We ran r²SCAN+rVV10 on PuBr3 (C2/m) and found that its electron effective mass along the b axis is 6.5 m_0 and its electron effective mass along [001] is 7.6 m_0.
When LaNi2Al9 (P6/mmm) is calculated with r2SCAN meta-GGA, the electronic density of states at the Fermi level N(E_F) is 0.43 per eV per atom.
We ran r2SCAN meta-GGA on CuCd2TeO6 (C2/m) and found that its net magnetization is 0.00 μB per atom.
When CaCu4As3 (P4/mmm) is calculated with r2SCAN meta-GGA, the plasma frequency is 3.88 eV, the rms band velocity at the Fermi level is 6.16 ×10⁵ m/s, the electrical resistivity times electron MFP is 21.1 ×10⁻¹⁶ Ω m², the lowest plasma frequency ω_p is 3.84 eV, the maximum Drude plasma frequency is 3.98 eV and the ρ_0λ along the best axis is 19.8 ×10⁻¹⁶ Ω m².
When La2FeB10 (Pbam) is calculated with r2SCAN meta-GGA, the ΔE_f is -0.58 eV per atom.
We ran r2SCAN meta-GGA on Rb2BiF5 (Pnma) and found that its d_NN(Bi–F) is 2.25 Å and its d_NN(Rb–F) is 2.79 Å.
When Au2Ga2Sn (P63/mmc) is calculated with r2SCAN meta-GGA, the DOS at the Fermi level (SOC included) is 0.31 per eV per atom.
We ran HSE06 hybrid DFT on Ac3Mg2VO9 (P-3m1) and found that its theoretical direct band gap is 2.57 eV, its theoretical SOC-corrected band gap is 2.43 eV and its theoretical lowest direct bandgap including spin-orbit interaction is 2.48 eV.